Computed values

At the DFT-r2SCAN level, the (110) surface of Fe3N in C2221 (ending in Fe over FeN) shows an outward shift δz of outer Fe atoms with respect to mid-slab of -0.32 Å.